Computed values

An O atom (bonded to 2 In and 2 Zn; 3.63 Å from the defect) at an O vacancy (charge 0; the missing O was bonded to 2 In, 1 Ga and 1 Zn; nearest metals Ga at 1.5 Å, Zn at 2.2 Å, In at 2.3 Å, In at 2.8 Å and Ga at 3.3 Å) in amorphous InGaZnO4 quenched at 270 K/ps was studied in HSE06 on r2SCAN geometries (remark: such values missed their lab check; a learned potential made the glass), where its ¹⁷O QCC (C_Q) equals -3.26 MHz.
An O atom (bonded to 3 In and 1 Zn; 3.46 Å from the defect) at interstitial H (charge -1; as H on metal; nearest metals Zn at 1.6 Å, Zn at 1.8 Å, In at 2.9 Å, Zn at 3.0 Å and In at 3.3 Å) in amorphous In-Ga-Zn-O (In:Ga:Zn = 1:1:4) was studied in LAK on r2SCAN geometries (remark: such values missed their lab check; a learned potential made the glass; usually not the lowest form at this charge), where its ¹⁷O QCC (C_Q) equals -2.22 MHz.